First-principles data

MACE-MPA-0 (machine-learned potential) run on Pt2MgCoO4 [P2/m] finished: Hill shear modulus = 59.08 GPa, E_VRH = 153.9 GPa
DFT-PBE run on Sn2SSe, sheet, +3.2% uniaxial strain in its plane, at right angles to a shortest lattice vector, other dimensions held finished: average nearest-neighbour interatomic distance = 2.677 Å, z_max − z_min of the atomic positions = 8.412 Å, minimum distance from S to its nearest neighbors = 2.614 Å, longest S–X distance (X = first-shell neighbor) = 2.705 Å